First-principles data

Within PBE+D3, Cs2AgBi [Cmcm] is found to have a calculated VBM–CBM gap of 0.8 eV.
AlBiO<sub>3</sub> [No. 160] was studied in DFT (PBEsol), where its effective mass of electrons equals 0.30 m0.
Within DFT (r2SCAN), cubic BTO is found to have an a-axis lattice constant of 3.998 Å, a D<sub>calc</sub> of 6.061 g/cc, an avg. NN distance r<sub>NN</sub> of 2.164 Å and an avg. distance from Ba to its 12 NNs of 2.827 Å. Experimentally, it has a = 4.012 Å (cubic perovskite, cubic phase, stable above 393 K) and a density of 6.017 g/cm³ (cubic, above 393 K).
Within DFT (PBEsol), CrTaP<sub>2</sub> [No. 44] (remark: doubtful) is found to have a largest single-site spin moment (m<sub>max</sub>) of 0.000 μB.